Computed values

indium mononitride, zirconium on the indium site, 1 in 18
functional: DFT-PBEsol
a: 3.536 Å
unit cell dimension c: 5.709 Å
doped-site bond distance d_avg, averaged over the 4 nearest neighbours: 2.079 Å
change in average atomic volume: 0.399 %

Pt2Ge (space group P31m), neutral Ge vacancy (site 1 of 2), 27-atom cell
functional: AM05
density of states within about 0.4 eV of the Fermi energy: 0.406 states/eV per atom

hexagonal GaTe (space group P63/mmc), sheet, 3 layers
functional: PBE+D3(BJ)
electron affinity (EA): 4.17 eV

WMo₂S₆ (space group Cm, no. 8), free-standing 2D crystal, 2 layers
functional: HSE06@PBE
calculated E_gap: 1.80 eV